Calculated properties

| crystal | space group | theory | remark | energy of formation [eV/atom] |
|---|---|---|---|---|
| Sr2AuN | P2_1/m, No. 11 | r2SCAN | - | -0.75 |
| TaNbIrAl3 | P6_3mc, No. 186 | PET-OMat-S (machine-learned potential) | - | -0.58 |
| Ti12Zn3Sn | Im-3m, No. 229 | MACE-MPA-0 (machine-learned potential) | - | -0.15 |
| In3Ga2N5 | R3m | r²SCAN+D4 | - | -0.29 |
| Hf3Te | I-4 | PET-OMat-S (machine-learned potential) | - | -0.33 |
| Zr3Rh2PdAl3 | P-62m, No. 189 | r²SCAN+SOC | doubtful: it includes the strain energy of another functional's geometry | -0.90 |
| Sr2Pb2Sb2O | I4mm, No. 107 | TM | - | -0.98 |
| Hf2Ti2SSe7 | P3m1, No. 156 | rVV10 | - | -1.22 |
| SnPb2TeO4Br2 | Amm2, No. 38 | HSE06 | - | -1.11 |
| Al4Co4Ni4CuAg3 | Immm, No. 71 | PBEsol | - | -0.12 |
| Cd4Sn2Se3S5 | Pm, No. 6 | PET-MAD-S 1.6 (machine-learned potential) | - | -0.65 |
| In4AlP4Sb | Imm2, No. 44 | N12 | doubtful: it includes the strain energy of another functional's geometry | -0.16 |
| Na2Sb2SeS3 | Pm | PBEsol | - | -0.67 |
| GaSO3H | P-1, No. 2 | PBEsol | - | -1.12 |
| TlAlPo2 | I4/mcm, No. 140 | HSE06 | - | -0.39 |
| Mg4Sc5Rh | P4/mmm, No. 123 | r2SCAN | - | -0.25 |
| Ni2BiSbAsP | P2_1, No. 4 | PBEsol | - | -0.20 |
| Cu2In2TeSeS2 | P1, No. 1 | HSE06 | - | -0.52 |
| Sc2In2GaN5 | Immm, No. 71 | r²SCAN+rVV10 | - | -0.90 |
| Au2Ag3In2 | C2/m, No. 12 | HSE06 | doubtful: it includes the strain energy of another functional's geometry | -0.11 |
| GaAl7P4As4 | Cm | PET-MAD-S 1.6+D3(BJ) (machine-learned potential) | - | -0.63 |
| RhPt5 | Cmmm, No. 65 | r²SCAN+SOC | - | -0.01 |
| Zr3RhCu2Al3 | P-62m, No. 189 | r2SCAN | - | -0.65 |
| Y3NbO7 | C2221 | PBEsol | - | -3.48 |